Compound	Symmetry	Case	Theory	Remark	Result
Al2Ta4CN	P-3m1	neutral interstitial N (N_i), 32-atom supercell, referenced to the pure elements	r²SCAN-L	doubtful: it includes the strain energy of another functional's geometry	E_form -1.4 eV
(11-20) AlCoRhRu surface	P3m1	film 4.1 angstroms in thickness	DFT-r2SCAN	-	surface energy per unit area 2.3 J m-2
(10-11) Mo2V3Nb2 surface	R-3m	film 7.5 angstroms in thickness	DFT-PBEsol	-	work function φ 3.8 eV
Al5GaTe6	Cm	-	r²SCAN+D3(BJ)	-	V/N 31 Å³/atom
(11-20) AlAuV4C2 surface	P-6m2	film 7.2 angstroms in thickness	DFT-HSE06	-	near-Fermi-level density of states (DOS, window half-width ≈ 0.2 eV) 0.463 states/eV per atom
KLuO2	R-3m	(11-20) surface, 10.1 Å film	DFT-PBEsol	-	theoretical lowest direct band-gap energy E_dir 2.239 eV
Nb3Ir	Pm-3n	Mn substituting for Nb, 1 in 24	DFT-r2SCAN	doubtful	substitutional energy 0.6 eV
Al7Ag	Fm-3m	substitutional Cd impurity at the Ag site (CdAg), 1 out of 4	DFT-r2SCAN	-	substitutional energy 0.4 eV
(10-10) InTi5 surface	P-62m	film 4.4 angstroms in thickness	r²SCAN+SOC	-	work function φ 3.4 eV
wolframite-type nickel molybdate	-	substitutional Pd impurity at the Mo site (PdMo), 1 out of 4	DFT-PBEsol	-	unit-cell parameter a 4.417 Å; unit-cell edge length b 5.500 Å; c-axis lattice parameter 4.913 Å; average distance from the impurity site to the 6 nearest atoms 2.009 Å; change in average atomic volume -2.883 %
(110) CoFe2Mn surface	Pmm2	film 5.7 angstroms in thickness	DFT-HSE06	-	magnetic moment per atom 3.0 μB/atom
Al2Ga5As5Sb2	Cm	-	DFT-HSE06	-	theoretical maximum bandgap in the neighbourhood of the Fermi energy 0.379 eV; theoretical gap between the highest occupied and lowest unoccupied levels 0.379 eV
Ni3Ta	Pm-3n	-	rev-vdW-DF2	-	near-Fermi-level density of states (DOS, window half-width ≈ 0.4 eV) 0.852 states/eV per atom
CsRbAgSb	P21/m	neutral Ag vacancy, 32-atom cell	DFT-HSE06	-	theoretical maximum bandgap in the neighbourhood of the Fermi energy 1.297 eV; theoretical gap between the highest occupied and lowest unoccupied levels 0.000 eV
Ge2Si7C	Imm2	-	DFT-r2SCAN	-	unit-cell parameter a 3.715 Å; unit-cell edge length b 3.753 Å; c-axis lattice parameter 26.53 Å
(100) NiNa2RbO2 surface	I4/mmm	film 6.9 angstroms in thickness	DFT-HSE06	-	maximum atom-resolved spin moment 0.951 Bohr magnetons
CuPdF6	R-3	substitutional Ni impurity at the Cu site (NiCu), 1 out of 4	PBEsol+DMFT	-	largest paramagnetic-state d-shell local moment at long times 1.884 Bohr magnetons; largest unscreened (instantaneous) d-shell local moment 1.918 Bohr magnetons
Sr2AgAl	P21/m	-	DFT (LDA)	-	V/N 30 Å³/atom
CoCu2	I4/mmm	(001) surface, 5.5 Å film	DFT (LDA)	-	work function φ 5.1 eV
Au2LiPO4	I-4	-	DFT-HSE06	doubtful: it includes the strain energy of another functional's geometry	formation energy -1.3 eV/atom
Mo3ZrS8	Imm2	substitutional P impurity at the S site (PS) (site 2 of 4), 1 out of 16	DFT (LDA)	-	near-Fermi-level density of states (DOS, window half-width ≈ 0.4 eV) 0.373 states/eV per atom
wolframite-type MgMoO4	P2/c	(010) surface, 11.4 Å film	DFT-r2SCAN	-	ionization energy 7.2 eV
CuZr4P	P4/mcc	neutral Zr antisite on the Cu site (ZrCu), supercell size: 24 atoms	DFT-HSE06	-	near-Fermi-level density of states (DOS, window half-width ≈ 0.4 eV) 0.632 states/eV per atom
HgI2Cl	P1	Se substituting for I (site 3 of 4), 1 in 16	HISS	doubtful	theoretical maximum bandgap in the neighbourhood of the Fermi energy 1.838 eV
TlLu2F7	Cmmm	-	DFT-HSE06	-	theoretical lowest direct band-gap energy E_dir 6.878 eV
FeTaAs	Pnma	substitutional Sc impurity at the Ta site (ScTa), 1 out of 8	DFT (LDA)	doubtful: it includes the strain energy of another functional's geometry	substitutional energy -1.4 eV
ZrTi2Al5	I4/mmm	Sn substituting for Al (next to 8 Al and 4 Zr), 1 in 25	DFT-PBEsol	-	near-Fermi-level density of states (DOS, window half-width ≈ 0.4 eV) 0.532 states/eV per atom
Ga2BaB2O7	Cmcm	-	DD-r²SCANH	-	theoretical maximum bandgap in the neighbourhood of the Fermi energy 7.897 eV; theoretical gap between the highest occupied and lowest unoccupied levels 7.897 eV
(100) In3Pd2Mg2 surface	C2/m	film 9.1 angstroms in thickness	DFT-r2SCAN	-	near-Fermi-level density of states (DOS, window half-width ≈ 0.2 eV) 0.367 states/eV per atom
Sn2SiGe3	Pmm2	N substituting for Ge (next to 2 Ge and 2 Si), 1 in 12	DFT-HSE06	-	near-Fermi-level density of states (DOS, window half-width ≈ 0.4 eV) 0.143 states/eV per atom
UPTe	I4/mmm	neutral P antisite on the Te site (PTe), supercell size: 30 atoms	DFT (LDA)	-	near-Fermi-level density of states (DOS, window half-width ≈ 0.4 eV) 2.029 states/eV per atom; spin polarization P close to the Fermi level 54.75 %; net spin magnetisation per cell 13.29 Bohr magnetons; maximum atom-resolved spin moment 1.240 Bohr magnetons
hexagonal-diamond Ge	P63/mmc	Li substituting for Ge, 1.39% Li	DFT-HSE06	-	theoretical gap between the highest occupied and lowest unoccupied levels 0.000 eV